Calculated properties

DFT (PBEsol) predicts that the point defect N_O (site 2 of 3) in Al₃B₄EuO₁₂ (space group R32) (1 in 24) has a cell length a of 9.357 angstrom, a lattice parameter c of 7.294 angstrom, a mean dopant–nearest-neighbour distance of 1.431 angstrom and a volumetric strain based on volume per atom of 0.520 %. DFT (r2SCAN) gives the neutral point defect V_Si (site 3 of 4) in Ge₂Si (space group Pmm2) (48-atom cell, Si-rich) an E_form of 3.33 eV. PET-OMAD-S (machine-learned potential) predicts that Pt8AgPd3Ge4 (space group Cm) has a V/N of 15.1 Å3/atom. SOGGA predicts that the neutral point defect v_Te (site 3 of 4) in Mo₃Te₈V (space group P6̄m2) (36-atom cell) (remark: doubtful: the moment doesn't fit the electron count, so bands are partly filled on this k-mesh) has a computed ε(lowest unoccupied) − ε(highest occupied) of 0.000 eV. DFT (PBEsol) gives Cd₃MgSTe₅Zn₂ (space group Cm) a V/N of 29.9 Å3/atom. r2SCAN+SOC gives the (1 0 0) face of Pd₈SbSe₂ (space group C2/m) (13.9 Å film) (remark: doubtful: it includes the strain energy of another functional's geometry) a surface energy σ of 0.59 J/m2. DFT (PBEsol) predicts that Pb substituting for Zr (site 2 of 2) in Zr3SiO (space group Cmcm) (16.7% Pb) has an average DOS within approximately ±0.4 eV of the Fermi level of 0.535 states/eV per atom. vdW-DF3-opt1 gives the (1 0 0) face of HI₂K (space group I4/mcm) (7.9 Å film) a surface energy σ of 0.18 J/m2. DFT (r2SCAN) gives Fe₄Rh₅Zn (space group P4/mmm) a net magnetization of 1.81 μB per atom. r2SCAN+rVV10 gives the neutral point defect Al_As (next to 4 In) in ordered In₀.₈Al₀.₂As₀.₈Sb₀.₂ (space group I4̄m2) (30-atom cell, from the pure elements) an E_form of 2.61 eV. r2SCAN-L gives Ti2NbMo3 (space group Amm2) (remark: doubtful: it includes the strain energy of another functional's geometry) an enthalpy of formation of -0.11 eV atom⁻¹. hybrid DFT (HSE06) gives a (100) slab of GaMgRu (about 10 Å thick (on the ordered crystal's own axes), with In for the outermost Ga) a WF of 4.11 eV. DFT (r2SCAN) predicts that the point defect P_C in CHfRu₃ (space group Pm3̄m) (1 in 8) has a substitution energy of 1.12 eV. DFT (PBEsol) gives a (100) film of BaAu3Ge (about 12 Å thick (on the ordered crystal's own axes), with Ag for the outermost Au) a computed E_gap of 0.00 eV. DFT (r2SCAN) gives BiCsLiTl (space group R3m) an enthalpy of formation of -0.45 eV atom⁻¹. PBEsol+SOC gives a vanadium atom occupying a Ti lattice site in LT-GePtTi (1 in 8) (remark: doubtful) a computed largest spacing between adjacent energy levels near the Fermi level of 0.433 eV.